We ran HSE06 on r2SCAN geometries on GaN (P63mc) with Ge on 6.25% of the Ga sites (2.7×10²¹ cm⁻³) (periodic array of neutral dopants, at the undoped r2SCAN lattice, no spin-orbit coupling) (remark: not checked against measurements) and found that its Fermi level above the conduction band edge (undoped host with as many electrons in jellium) is 1.992 eV.
When SiGe (F-43m) with Sb on 3.7% of the Ge sites (8.7×10²⁰ cm⁻³) (ordered alloy, periodic array of neutral dopants, at the undoped r2SCAN lattice, no spin-orbit coupling) is calculated with HSE06 on r2SCAN geometries (remark: not checked against measurements), the Fermi level above the conduction band edge is 0.270 eV.
When nitrogen-doped 4H-SiC (P6_3mc) with [N_C] = 7.6×10²⁰ cm⁻³ (1.56% of that sublattice) (neutral dopant in a periodic supercell, quasi-cubic site with 4 Si neighbors, undoped r2SCAN lattice parameters, 3m site symmetry, without SOC) is calculated with LAK on r2SCAN geometries (remark: not checked against measurements; another form is close in energy, and other methods may prefer it; the Fermi level is uncertain), the Fermi level above the conduction band edge is 0.284 eV.
We ran TASK on r2SCAN geometries on hexagonal ZnO (P63mc) with Sb substituting for 2.78% of the Zn atoms (1.2×10²¹ cm⁻³) (neutral dopants in a periodic supercell, lattice constants fixed at the undoped r2SCAN values, 3m site symmetry, without SOC) (remark: not checked against measurements; another form is close in energy, and other methods may prefer it) and found that its Fermi level above the conduction band edge (undoped host with as many electrons in rigid bands) is 1.139 eV and its density of states at the Fermi level (undoped host with as many electrons in rigid bands) is 2e+21 per eV per cm³.
When SiGe (F-43m) with Sb on 3.12% of the Ge sites (7.3×10²⁰ cm⁻³) (ordered alloy, periodic array of neutral dopants, at the undoped r2SCAN lattice, no spin-orbit coupling) is calculated with r²SCAN (remark: not checked against measurements), the Fermi level above the conduction band edge (undoped host with as many electrons in jellium) is 0.234 eV.
When InGaZnO4 (R3m) with Nb on 11.1% of the In sites (1.4×10²¹ cm⁻³) (crystal with Ga and Zn in separate layers, periodic array of neutral dopants, at the undoped r2SCAN lattice, site symmetry m, no spin-orbit coupling) is calculated with HSE06 on r2SCAN geometries (remark: not checked against measurements; another form is close in energy, and other methods may prefer it), the Fermi level above the conduction band edge (undoped host with as many electrons in jellium) is 1.374 eV.
When Si3Ge:As (P-4m2, [As] = 7.5×10²⁰ cm⁻³, 6.25% of Ge sites) (ordered alloy phase, periodic dopants in the neutral charge state, undoped r2SCAN lattice vectors, spin-orbit effects omitted) is calculated with r²SCAN (remark: not checked against measurements; the sampled k-points may miss some valleys), the Fermi level above the conduction band edge is 0.443 eV.
When R3m-phase InGaZnO4 doped on the In site at Si/(Si + In) = 25 at.% (3.1×10²¹ Si atoms/cm³) (Ga and Zn on separate crystal planes, periodically arranged neutral dopants, cell fixed to the undoped r2SCAN one, spin-orbit interaction omitted) is calculated with HSE06 on r2SCAN geometries (remark: not checked against measurements), the Fermi level above the conduction band edge (undoped host with as many electrons in jellium) is 2.116 eV.
When F-doped SnO2 (P42/mnm, 3.12% of O sites substituted, 1.7×10²¹ cm⁻³) (neutral dopants arranged periodically, fixed undoped r2SCAN cell, without spin-orbit interaction) is calculated with LAK on r2SCAN geometries (remark: not checked against measurements), the Fermi level above the conduction band edge (undoped host with as many electrons in jellium) is 1.542 eV.
We ran r²SCAN on In2O3:Ta (Ia-3, [Ta] = 9.5×10²⁰ cm⁻³, 3.12% of In sites) (dopants: neutral and periodic, site neighbors: 6 O, lattice: undoped r2SCAN, site symmetry: 2, SOC: off) (remark: not checked against measurements; another form is close in energy, and other methods may prefer it) and found that its Fermi level above the conduction band edge is 1.608 eV.
We ran LAK on r2SCAN geometries on N-substituted 3C-SiC (F-43m) at a doping level of 1.5×10²¹ atoms/cm³ (3.12% of C lattice positions) (neutral dopants arranged periodically, fixed undoped r2SCAN cell, without spin-orbit interaction) (remark: not checked against measurements) and found that its Fermi level above the conduction band edge is 0.608 eV.
We ran TASK on r2SCAN geometries on InGaZnO4 (R3m) with Al on 11.1% of the Zn sites (1.4×10²¹ cm⁻³) (crystal with Ga and Zn in separate layers, periodic array of neutral dopants, at the undoped r2SCAN lattice, no spin-orbit coupling) (remark: not checked against measurements) and found that its Fermi level above the conduction band edge is 1.244 eV.
We ran r²SCAN on β-Ga2O3 (C2/m) with W on 2.5% of the Ga sites (9.5×10²⁰ cm⁻³) (periodic array of neutral dopants, site beside 6 O, at the undoped r2SCAN lattice, no spin-orbit coupling) (remark: not checked against measurements; dopant states pin the Fermi level, so the carrier count is an estimate) and found that its Fermi level above the conduction band edge (undoped host with as many electrons in rigid bands) is 0.419 eV and its density of states at the Fermi level (undoped host with as many electrons in rigid bands) is 7.6e+20 per eV per cm³.
We ran TASK on r2SCAN geometries on β-Ga2O3 (space group C2/m) doped with 9.5×10²⁰ cm⁻³ Ce substituting for 2.5% of the Ga (neutral dopant in a periodic supercell, site coordinated by 6 O, undoped r2SCAN lattice parameters, without SOC) (remark: not checked against measurements; dopant states pin the Fermi level, so the carrier count is an estimate) and found that its Fermi level above the conduction band edge (undoped host with as many electrons in rigid bands) is 0.443 eV and its density of states at the Fermi level (undoped host with as many electrons in rigid bands) is 9.2e+20 per eV per cm³.
We ran r²SCAN on heavily arsenic-doped 3C-SiC (F-43m) with 0.926% silicon-site substitution (4.5×10²⁰ cm⁻³) (neutral dopants arranged periodically, fixed undoped r2SCAN cell, without spin-orbit interaction) (remark: not checked against measurements) and found that its Fermi level above the conduction band edge (undoped host with as many electrons in rigid bands) is 0.305 eV and its density of states at the Fermi level (undoped host with as many electrons in rigid bands) is 2.3e+21 per eV per cm³.
When InGaZnO4 (R3m) with Hf on 6.25% of the In sites (7.7×10²⁰ cm⁻³) (crystal with Ga and Zn in separate layers, periodic array of neutral dopants, at the undoped r2SCAN lattice, site symmetry 3m, no spin-orbit coupling) is calculated with r²SCAN (remark: not checked against measurements; another form is close in energy, and other methods may prefer it), the Fermi level above the conduction band edge is 0.977 eV.